DFT-PBEsol gives TaNb₃VN₅ [R3m] (at a pressure of 6 GPa) an average volume per atom of 9.9 Å³/atom.